Simulation summary

1. initially bare NiSi(010), in the setting Pnma, whose b is the shortest axis, after adsorbing 7.1 O per nm², 1.13 nm² cell: r2SCAN+rVV10 (remark: a rebuilt layer, which a real surface needn't reach; from a provisional projection; the starting surface has a lower form) ICOHP before modification, averaged over the intact back bonds between Ni and lifted surface Si bound to 3 added O -2.27 eV, average ICOHP of the intact Si–Ni back bonds after modification for a lifted surface Si atom bonded to 3 added O -2.47 eV